Relaxed structures from a DFT study of these cases:
- an As vacancy with added H near the interface of Al2O3 on In-terminated InAs(001)
- an As vacancy near the interface of Al2O3 on In-terminated InAs(001)

They can include metastable forms and reference structures, such as a clean host or a free molecule. Learned potentials proposed many of the starting structures, and made any amorphous part.

A periodic cell (Al62As39H3In48O104, charge -2), relaxed in r2SCAN:
256
Lattice="12.2171 0 0 0 12.2171 0 -0.1269 -0.2775 28.9809" pbc="T T T"
In 3.28 5.428 0.029
In 2.653 0.138 0.32
In 11.832 9.019 0.442
In 6.242 8.766 0.472
In 6.128 2.974 0.634
In 8.895 6.156 0.563
In 9.143 11.846 0.621
As 1.332 4.202 1.434
As 4.398 7.324 1.64
As 1.366 10.554 1.751
As 10.657 1.343 1.887
As 4.349 1.476 1.855
As 7.34 10.595 1.986
As 7.505 4.586 2.125
As 10.556 7.448 2.091
In 0.007 5.812 3.241
In 2.915 8.955 3.204
In 2.783 2.993 3.33
In 9.094 2.921 3.397
In 12.169 12.056 3.433
In 5.846 6.045 3.495
In 8.979 9.054 3.45
In 5.833 12.148 3.454
As 1.429 7.435 4.811
As 1.405 1.412 4.939
As 7.479 1.414 4.898
As 4.324 4.449 4.928
As 10.657 4.411 4.89
As 4.37 10.484 4.86
As 10.562 10.562 4.931
As 7.447 7.541 4.959
In 5.901 2.921 6.437
In 9.037 5.947 6.364
In 12.087 8.948 6.4
In 2.912 12.051 6.429
In 12.067 2.879 6.505
In 2.869 5.985 6.508
In 5.951 9.072 6.476
In 9.017 12.099 6.457
As 7.463 4.468 7.896
As 10.552 7.42 7.939
As 1.384 10.522 7.924
As 4.384 1.382 7.979
As 10.525 1.38 8.015
As 1.363 4.416 8.022
As 4.46 7.506 7.978
As 7.478 10.591 7.992
In 5.954 -0.081 9.538
In 8.94 2.951 9.48
In 5.96 5.949 9.522
In 9.029 8.991 9.452
In 2.966 9.07 9.485
In 12.128 12.064 9.515
In 2.815 2.845 9.607
In 11.997 5.867 9.576
As 1.46 7.434 10.879
As 10.584 10.488 10.938
As 7.477 1.432 11.041
As 4.454 4.37 11.032
As 7.49 7.506 11.011
As 10.436 4.351 11.123
As 4.41 10.645 11.068
As 1.145 1.487 11.189
In 9.397 0.15 12.447
In 0.004 8.999 12.374
In 2.819 5.853 12.501
In 6.016 9.096 12.54
In 2.879 0.057 12.551
In 8.974 5.981 12.609
In 6.032 2.962 12.663
In 11.162 2.486 13.004
As 7.726 10.71 13.829
As 1.218 4.212 13.925
As 10.865 7.376 13.851
As 4.304 7.539 13.897
As 1.389 10.62 13.989
As 4.463 1.433 14.202
As 7.479 4.513 14.275
In 9.406 9.141 15.086
In 9.293 2.712 15.372
In 3.108 3.327 15.481
In 5.712 6.02 15.54
In 2.958 9.223 15.531
In 6.104 11.985 15.491
H 10.765 0.399 15.633
In 0.062 5.875 15.567
H 8.391 7.757 15.672
O 7.563 1.366 15.824
In 12.097 11.535 15.914
O 4.762 10.162 16.129
O 11.243 9.643 16.273
O 3.99 5.034 16.456
O 6.468 7.578 16.785
O 11.021 5.058 16.9
O 1.44 6.779 17.008
Al 5.248 8.778 17.133
O 1.4 0.093 17.312
O 3.861 7.722 17.251
O 8.649 9.767 17.269
O 2.406 2.679 17.364
O 9.062 2.662 17.474
Al 3.081 6.133 17.54
Al 8.057 8.037 17.477
Al 7.435 1.445 17.586
O 1.857 9.673 17.565
O 6.061 0.233 17.671
O 9.821 7.627 17.656
O 8.224 5.305 17.837
Al 9.874 5.892 17.829
Al 10.71 9.159 17.861
Al 1.01 1.687 17.983
O 11.547 1.759 17.956
Al 1.341 8.125 18.168
O 5.967 9.693 18.427
O 8.684 0.473 18.459
Al 8.847 10.983 18.504
Al 2.013 11.158 18.49
O 6.774 2.832 18.61
Al 8.304 3.767 18.609
O 10.61 10.75 18.741
Al 5.338 11.294 18.728
Al 10.034 1.727 18.799
Al 2.942 3.245 18.958
O 2.623 4.981 18.964
O 12.006 8.489 18.964
O 7.581 7.743 19.206
O 3.637 11.273 19.189
O 5.496 5.243 19.296
O 2.362 7.472 19.445
O 1.652 2.203 19.64
O 10 5.793 19.591
Al 5.794 3.635 19.847
Al 6.383 6.596 19.806
O 8.243 10.174 19.888
O 0.893 11.617 19.892
O 4.272 2.717 20.023
O 9.194 2.978 19.961
Al 6.71 9.218 20.069
Al 11.292 11.518 20.174
O 5.3 7.97 20.276
O 10.63 0.911 20.41
Al 1.971 5.822 20.444
O 0.219 6.219 20.445
O 5.835 11.001 20.5
O 11.549 3.395 20.602
Al 11.155 5.044 20.645
Al 11.71 7.904 20.634
Al 3.596 8.007 20.596
Al 9.108 6.585 20.934
O 9.948 8.118 21.04
Al 0.894 2.878 21.067
O 7.446 6.138 21.189
Al 4.157 10.97 21.18
O 3.066 9.55 21.281
Al 1.545 0.08 21.443
O 6.6 3.697 21.399
Al 8.992 9.744 21.426
O 3.289 0.309 21.493
Al 10.094 2.357 21.47
O 3.199 6.555 21.52
O 10.672 10.505 21.512
Al 4.299 1.812 21.642
O 1.762 4.318 21.58
O 5.983 1.2 21.809
O 7.396 8.841 21.858
O 10.091 5.452 22.007
O 0.4 8.378 22.008
O 0.841 1.508 22.156
O 8.308 11.188 22.288
Al 6.586 11.77 22.275
O 0.852 11.029 22.393
O 8.708 1.63 22.475
Al 7.14 2.482 22.561
Al 7.013 5.202 22.632
Al 1.783 9.478 22.609
O 5.073 10.977 22.781
O 3.705 2.832 22.901
O 10.956 3.01 23.049
Al 4.069 6.433 23.019
O 5.288 5.147 23.079
Al 11.477 10.799 23.091
O 4.917 7.894 23.254
Al 6.624 8.194 23.325
O 10.884 0.251 23.446
O 8.059 4.003 23.403
Al 1.671 4.576 23.395
Al 8.999 0.139 23.476
O 0.284 5.632 23.452
Al 10.762 5.02 23.631
Al 12.076 1.715 23.692
Al 0.176 7.511 23.828
O 1.909 8.203 23.825
O 7.358 6.614 23.855
O 2.703 10.489 23.858
O 7.071 0.056 24.027
Al 4.756 3.69 23.963
O 6.164 2.589 24.139
O 2.937 5.618 24.127
O 11.628 9.454 24.215
Al 4.178 11.266 24.242
O 1.107 3.17 24.311
O 10.624 6.795 24.272
O 6.657 9.181 24.839
O 4.462 0.582 25.035
O 9.122 11.336 24.959
Al 8.318 3.582 25.081
O 9.995 4.271 25.243
Al 2.594 9.207 25.171
O 0.59 0.919 25.28
Al 6.392 1.166 25.32
Al 7.482 10.691 25.361
O 4.475 4.402 25.594
Al 7.27 6.336 25.638
O 4.351 10.155 25.64
O 0.496 7.623 25.724
O 8.138 1.974 25.829
Al 3.637 6.037 25.81
Al 1.312 2.472 25.91
O 3.502 7.844 25.889
Al 10.397 6.9 25.985
Al 5.198 8.498 25.978
Al 12.001 9.297 25.968
O 7.213 4.574 26.101
O 5.657 6.783 26.16
O 1.443 10.162 26.215
O 8.672 7.065 26.396
O 6.491 11.783 26.4
O 11.393 10.912 26.529
Al 0.668 11.8 26.481
Al 4.06 1.274 26.616
Al 9.699 11.104 26.616
O 5.6 2.142 26.729
O 2.746 2.294 26.783
Al 5.651 3.913 26.776
Al 10.87 4.067 26.797
O 8.349 9.956 26.809
O 11.435 5.732 26.94
O 10.665 8.42 26.884
O 0.156 3.177 27.004
O 2.391 5.686 27.077
Al 0.82 6.606 27.139
Al 5.124 10.921 27.072
Al 8.674 1.765 27.547
O 5.5 9.304 27.633
O 3.978 -0.151 27.721
O 9.454 0.202 27.704
Al 8.987 8.571 27.658
O 10.007 2.9 27.803
O 0.909 0.411 28.047
H 9.229 5.098 28.093
O 5.045 4.254 28.397
O 0.867 7.514 28.584
O 7.545 1.646 28.842
In 11.887 2.087 28.806
O 7.92 7.702 28.827
O 9.91 9.757 28.874

A periodic cell (Al62As39H3In48O104, charge -1, net moment 1 μB), relaxed in r2SCAN:
256
Lattice="12.2171 0 0 0 12.2171 0 -0.1269 -0.2775 28.9809" pbc="T T T"
In 3.283 5.429 0.032
In 2.652 0.142 0.319
In 11.827 9.027 0.426
In 6.244 8.77 0.479
In 6.133 2.965 0.625
In 8.896 6.159 0.559
In 9.131 11.864 0.615
As 1.332 4.207 1.437
As 4.399 7.328 1.645
As 1.365 10.557 1.747
As 10.654 1.353 1.891
As 4.351 1.48 1.855
As 7.342 10.603 1.99
As 7.505 4.586 2.117
As 10.559 7.454 2.083
In 0.013 5.824 3.229
In 2.917 8.964 3.198
In 2.791 3.004 3.324
In 9.098 2.938 3.395
In 8.986 9.062 3.437
In 12.175 12.067 3.423
In 5.854 6.048 3.488
In 5.834 12.155 3.45
As 1.431 7.447 4.811
As 1.416 1.421 4.937
As 7.48 1.426 4.896
As 10.659 4.436 4.892
As 4.333 4.457 4.928
As 4.371 10.494 4.865
As 10.566 10.576 4.923
As 7.453 7.553 4.952
In 5.909 2.93 6.432
In 9.043 5.974 6.363
In 12.092 8.969 6.383
In 2.922 12.066 6.428
In 9.017 12.109 6.438
In 12.078 2.897 6.484
In 2.883 6.002 6.494
In 5.957 9.08 6.467
As 7.473 4.481 7.893
As 10.55 7.466 7.944
As 1.391 10.532 7.923
As 4.393 1.396 7.994
As 10.533 1.393 7.992
As 1.367 4.438 8.01
As 4.47 7.517 7.979
As 7.484 10.605 7.991
In 5.962 -0.083 9.537
In 8.976 2.977 9.451
In 12.015 5.913 9.541
In 5.97 5.957 9.513
In 9.025 9.024 9.469
In 2.979 9.085 9.477
In 12.121 12.076 9.48
In 2.82 2.88 9.59
As 1.459 7.468 10.878
As 7.484 1.483 11.022
As 4.458 4.381 11.033
As 7.498 7.512 11.016
As 10.604 10.531 10.967
As 10.468 4.39 11.085
As 4.414 10.655 11.077
As 1.17 1.463 11.166
In 9.268 0.103 12.436
In 0.026 9.027 12.399
In 2.823 5.876 12.476
In 6 9.077 12.535
In 2.877 0.039 12.578
In 9.014 6 12.592
In 6.019 2.964 12.666
In 11.363 2.557 12.881
As 1.242 4.245 13.941
As 10.882 7.39 13.854
As 4.321 7.51 13.914
As 7.691 10.679 13.875
As 1.397 10.619 14.031
As 4.456 1.437 14.206
As 7.502 4.52 14.242
In 9.409 9.127 15.11
In 9.166 2.608 15.306
In 3.112 3.321 15.503
In 6.032 11.945 15.515
H 10.744 0.385 15.613
In 0.07 5.903 15.581
In 5.73 5.999 15.584
In 2.951 9.179 15.565
H 8.398 7.73 15.669
O 7.499 1.33 15.819
In 12.085 11.542 15.956
O 4.765 10.144 16.12
O 11.248 9.639 16.284
O 3.989 5.033 16.468
O 6.481 7.574 16.788
O 11.072 5.055 16.925
O 1.455 6.797 17.002
Al 5.266 8.776 17.14
O 3.878 7.721 17.236
O 1.405 0.086 17.32
O 8.655 9.744 17.275
O 9.051 2.632 17.42
O 2.401 2.673 17.369
Al 8.07 8.008 17.494
Al 7.405 1.423 17.59
Al 3.086 6.14 17.567
O 1.86 9.667 17.574
O 6.027 0.226 17.68
O 9.836 7.614 17.656
O 8.246 5.293 17.778
Al 9.896 5.879 17.827
O 11.54 1.73 17.928
Al 10.712 9.153 17.872
Al 1.005 1.68 17.991
Al 1.335 8.124 18.183
O 8.668 0.456 18.44
O 5.976 9.695 18.43
Al 8.843 10.968 18.507
Al 2.013 11.151 18.504
O 6.77 2.832 18.586
Al 8.308 3.756 18.559
O 10.608 10.749 18.741
Al 10.026 1.708 18.774
Al 5.332 11.287 18.756
Al 2.938 3.237 18.968
O 2.62 4.973 18.967
O 12.006 8.491 18.978
O 7.582 7.725 19.215
O 3.632 11.262 19.199
O 5.508 5.237 19.28
O 2.38 7.456 19.43
O 1.642 2.199 19.641
O 9.98 5.778 19.589
Al 5.8 3.629 19.843
Al 6.374 6.59 19.825
O 9.192 2.965 19.913
O 8.243 10.163 19.891
O 0.889 11.612 19.898
O 4.274 2.714 20.021
Al 6.71 9.211 20.08
Al 11.288 11.512 20.18
O 5.295 7.967 20.271
O 10.621 0.904 20.392
Al 1.963 5.81 20.45
O 0.212 6.218 20.435
O 5.83 10.989 20.514
O 11.539 3.39 20.584
Al 11.149 5.042 20.642
Al 11.704 7.901 20.647
Al 3.593 8.001 20.608
Al 9.1 6.58 20.935
O 9.943 8.112 21.039
Al 0.878 2.872 21.069
O 7.438 6.135 21.2
Al 4.154 10.961 21.204
O 3.06 9.543 21.287
Al 10.086 2.353 21.449
O 6.602 3.692 21.394
Al 8.989 9.739 21.434
Al 1.542 0.072 21.452
O 3.286 0.303 21.499
O 3.189 6.547 21.523
O 10.669 10.498 21.516
Al 4.295 1.81 21.647
O 1.749 4.311 21.578
O 5.977 1.197 21.808
O 7.394 8.834 21.861
O 10.088 5.451 22.005
O 0.401 8.369 22.014
O 0.833 1.501 22.154
O 8.303 11.184 22.289
Al 6.584 11.772 22.285
O 0.846 11.022 22.399
O 8.704 1.628 22.457
Al 7.135 2.48 22.562
Al 7.009 5.2 22.644
Al 1.778 9.474 22.62
O 5.074 10.976 22.795
O 3.696 2.833 22.902
O 10.953 3.007 23.032
Al 4.064 6.428 23.022
O 5.283 5.142 23.078
Al 11.471 10.796 23.099
O 4.913 7.89 23.234
Al 6.619 8.191 23.331
O 10.878 0.25 23.444
O 8.057 3.998 23.405
Al 1.665 4.569 23.396
O 0.281 5.629 23.449
Al 8.995 0.141 23.473
Al 10.758 5.02 23.631
Al 12.068 1.714 23.691
Al 0.174 7.505 23.835
O 1.906 8.201 23.837
O 7.353 6.612 23.864
O 2.704 10.488 23.862
O 7.075 0.067 24.025
Al 4.749 3.688 23.966
O 6.157 2.589 24.139
O 2.93 5.612 24.129
O 11.624 9.449 24.22
O 1.095 3.166 24.311
O 10.622 6.791 24.278
Al 4.175 11.267 24.255
O 6.65 9.181 24.843
O 4.462 0.584 25.042
O 9.119 11.334 24.956
Al 8.319 3.584 25.084
O 9.999 4.263 25.24
Al 2.598 9.207 25.178
O 0.587 0.915 25.279
Al 6.391 1.169 25.323
Al 7.482 10.688 25.365
O 4.476 4.406 25.597
Al 7.276 6.341 25.648
O 0.487 7.615 25.73
O 4.346 10.155 25.652
O 8.135 1.975 25.831
Al 3.627 6.032 25.812
Al 1.307 2.467 25.91
O 3.507 7.839 25.89
Al 10.405 6.904 25.993
Al 5.2 8.497 25.995
Al 12.002 9.295 25.972
O 7.217 4.576 26.105
O 5.667 6.788 26.179
O 1.443 10.158 26.221
O 8.679 7.072 26.403
O 6.49 11.784 26.399
O 11.394 10.91 26.529
Al 0.668 11.798 26.482
Al 4.06 1.281 26.621
Al 9.701 11.108 26.611
O 5.602 2.148 26.737
O 2.744 2.298 26.781
Al 5.654 3.921 26.778
Al 10.869 4.066 26.797
O 8.351 9.96 26.811
O 10.671 8.422 26.902
O 0.152 3.172 27.006
O 11.432 5.729 26.95
O 2.387 5.684 27.084
Al 0.816 6.603 27.148
Al 5.124 10.927 27.078
Al 8.674 1.765 27.546
O 5.5 9.311 27.644
O 3.981 -0.143 27.728
O 9.467 0.209 27.7
Al 8.987 8.576 27.664
O 10.001 2.906 27.808
O 0.907 0.411 28.048
H 9.217 5.096 28.09
O 5.047 4.255 28.402
O 0.87 7.513 28.593
O 7.553 1.623 28.85
In 11.878 2.082 28.8
O 7.921 7.708 28.835
O 9.902 9.768 28.883

A periodic cell (Al62As39H3In48O104), relaxed in r2SCAN:
256
Lattice="12.2171 0 0 0 12.2171 0 -0.1269 -0.2775 28.9809" pbc="T T T"
In 3.29 5.422 0.034
In 2.657 0.142 0.315
In 11.82 9.031 0.406
In 6.243 8.771 0.482
In 6.141 2.95 0.611
In 8.89 6.16 0.551
In 9.111 11.879 0.6
As 1.332 4.209 1.439
As 4.395 7.33 1.646
As 1.359 10.559 1.739
As 10.645 1.356 1.888
As 4.352 1.482 1.854
As 7.337 10.606 1.993
As 7.5 4.581 2.109
As 10.557 7.457 2.071
In 0.012 5.834 3.215
In 2.907 8.966 3.187
In 2.795 3.01 3.317
In 9.096 2.943 3.386
In 8.986 9.061 3.422
In 12.172 12.073 3.407
In 5.823 12.153 3.447
In 5.851 6.046 3.478
As 1.42 7.458 4.814
As 1.411 1.428 4.928
As 7.469 1.431 4.89
As 10.653 4.449 4.885
As 4.332 4.462 4.934
As 7.447 7.555 4.946
As 4.354 10.497 4.867
As 10.557 10.585 4.911
In 5.908 2.935 6.428
In 9.028 5.97 6.351
In 12.084 8.993 6.369
In 2.9 12.07 6.42
In 8.996 12.105 6.416
In 12.085 2.92 6.463
In 2.875 6.01 6.484
In 5.944 9.079 6.452
As 7.484 4.465 7.909
As 10.54 7.477 7.922
As 1.36 10.561 7.941
As 4.357 1.419 7.989
As 10.528 1.401 7.956
As 1.357 4.455 8.017
As 4.459 7.523 7.976
As 7.465 10.612 7.989
In 9.035 2.978 9.445
In 9.001 9 9.435
In 5.909 -0.075 9.499
In 12.099 -0.075 9.479
In 12.004 5.946 9.526
In 5.963 5.951 9.488
In 2.967 9.106 9.453
In 2.79 2.895 9.604
As 1.44 7.51 10.866
As 10.607 10.525 10.946
As 7.443 1.528 11.002
As 4.461 4.381 11.029
As 7.471 7.509 11.007
As 10.474 4.432 11.092
As 4.389 10.667 11.078
As 1.129 1.497 11.214
In 8.727 11.836 12.165
In 2.845 5.925 12.423
In 0.033 9.042 12.441
In 5.888 8.991 12.511
In 2.839 0.035 12.584
In 8.965 5.996 12.596
In 5.998 2.994 12.714
In 11.542 2.828 12.987
As 10.879 7.37 13.831
As 1.337 4.367 13.995
As 4.29 7.479 13.958
As 7.544 10.482 13.996
As 1.382 10.636 14.071
As 4.425 1.443 14.202
As 7.524 4.495 14.283
In 9.184 2.483 15.228
In 9.447 9.068 15.164
In 3.152 3.335 15.544
In 5.952 11.953 15.539
H 10.66 0.299 15.597
In 0.084 5.972 15.615
In 5.756 5.993 15.621
In 2.929 9.17 15.602
H 8.465 7.641 15.716
O 7.494 1.266 15.784
In 12.061 11.553 16.008
O 4.744 10.155 16.122
O 11.278 9.614 16.309
O 4.012 5.045 16.505
O 6.495 7.611 16.755
O 11.115 5.092 16.954
O 1.482 6.827 17.017
Al 5.277 8.797 17.142
O 3.897 7.734 17.235
O 8.622 9.75 17.233
O 1.412 0.086 17.324
O 9.052 2.613 17.346
O 2.408 2.672 17.376
Al 8.079 8.005 17.501
Al 7.409 1.416 17.561
Al 3.109 6.159 17.613
O 1.872 9.675 17.591
O 6.009 0.243 17.681
O 8.273 5.305 17.739
O 9.855 7.641 17.708
Al 9.917 5.898 17.843
O 11.541 1.706 17.877
Al 10.768 9.146 17.912
Al 1.007 1.682 17.993
Al 1.365 8.134 18.216
O 8.67 0.446 18.407
O 5.977 9.714 18.433
O 6.78 2.84 18.544
Al 8.324 3.753 18.493
Al 8.842 10.955 18.481
Al 2.022 11.161 18.519
Al 10.029 1.696 18.738
O 10.611 10.748 18.731
Al 5.337 11.303 18.776
Al 2.942 3.233 18.981
O 2.624 4.966 18.979
O 12.047 8.506 19.018
O 7.57 7.723 19.205
O 3.638 11.275 19.21
O 5.523 5.239 19.268
O 2.426 7.438 19.427
O 1.637 2.199 19.639
O 9.977 5.773 19.6
Al 5.821 3.625 19.827
Al 6.376 6.59 19.839
O 9.203 2.959 19.851
O 8.254 10.154 19.875
O 0.89 11.614 19.902
O 4.288 2.712 20.017
Al 6.714 9.213 20.08
Al 11.29 11.511 20.18
O 5.3 7.97 20.274
O 10.624 0.905 20.361
O 0.222 6.22 20.435
Al 1.97 5.798 20.465
O 5.837 10.993 20.523
O 11.538 3.389 20.562
Al 11.158 5.042 20.643
Al 3.607 7.998 20.638
Al 11.711 7.897 20.675
Al 9.11 6.573 20.955
O 9.949 8.11 21.045
Al 0.87 2.866 21.073
O 7.445 6.14 21.208
Al 4.159 10.962 21.22
O 3.061 9.543 21.294
Al 10.088 2.354 21.42
O 6.618 3.693 21.381
Al 8.991 9.742 21.429
Al 1.547 0.066 21.462
O 3.29 0.305 21.508
O 3.187 6.541 21.538
O 10.675 10.496 21.513
O 1.747 4.301 21.58
Al 4.298 1.815 21.65
O 5.979 1.201 21.806
O 7.399 8.838 21.856
O 10.103 5.448 22.011
O 0.413 8.359 22.035
O 0.832 1.495 22.153
O 8.307 11.19 22.275
Al 6.589 11.778 22.284
O 8.71 1.633 22.431
O 0.849 11.015 22.404
Al 7.141 2.483 22.557
Al 7.016 5.202 22.649
Al 1.784 9.473 22.637
O 5.082 10.978 22.804
O 3.697 2.84 22.903
O 10.962 3.006 23.011
Al 4.07 6.423 23.033
O 5.29 5.14 23.078
Al 11.472 10.793 23.104
O 4.919 7.89 23.21
Al 6.623 8.193 23.328
O 10.88 0.251 23.435
O 8.063 3.997 23.403
Al 1.673 4.56 23.402
Al 8.999 0.147 23.461
O 0.293 5.626 23.453
Al 10.771 5.015 23.636
Al 12.067 1.713 23.688
Al 0.186 7.497 23.846
O 7.359 6.616 23.865
O 1.916 8.203 23.855
O 2.711 10.492 23.869
O 7.088 0.08 24.017
Al 4.754 3.689 23.971
O 6.162 2.592 24.136
O 2.936 5.606 24.136
O 11.629 9.449 24.228
O 1.093 3.16 24.312
O 10.632 6.786 24.285
Al 4.183 11.272 24.263
O 6.652 9.183 24.84
O 9.126 11.333 24.942
O 4.473 0.59 25.046
Al 8.328 3.586 25.083
O 10.012 4.253 25.237
Al 2.614 9.211 25.19
O 0.588 0.91 25.279
Al 6.4 1.174 25.32
Al 7.491 10.687 25.359
O 4.485 4.411 25.602
Al 7.291 6.347 25.651
O 0.484 7.607 25.741
O 4.351 10.156 25.659
O 8.141 1.977 25.829
Al 3.626 6.03 25.819
Al 1.309 2.46 25.911
O 3.521 7.837 25.895
Al 10.422 6.909 26.002
Al 5.212 8.499 26.007
Al 12.011 9.294 25.978
O 7.23 4.58 26.105
O 5.686 6.794 26.19
O 1.451 10.155 26.229
O 8.693 7.079 26.406
O 6.501 11.786 26.392
O 11.4 10.907 26.533
Al 0.674 11.796 26.482
Al 4.07 1.288 26.624
Al 9.709 11.115 26.597
O 5.614 2.154 26.742
O 2.749 2.3 26.78
Al 5.666 3.929 26.779
Al 10.874 4.062 26.798
O 8.363 9.964 26.804
O 10.685 8.423 26.926
O 0.154 3.163 27.01
O 11.435 5.724 26.963
O 2.39 5.681 27.092
Al 5.135 10.933 27.08
Al 0.819 6.598 27.161
Al 8.68 1.765 27.542
O 5.511 9.32 27.65
O 3.994 -0.136 27.732
O 9.484 0.214 27.69
Al 8.989 8.582 27.668
O 9.998 2.912 27.813
O 0.911 0.411 28.049
H 9.2 5.09 28.084
O 5.056 4.253 28.406
O 0.874 7.508 28.606
In 11.871 2.073 28.796
O 7.917 7.711 28.834
O 7.565 1.593 28.854
O 9.888 9.772 28.897
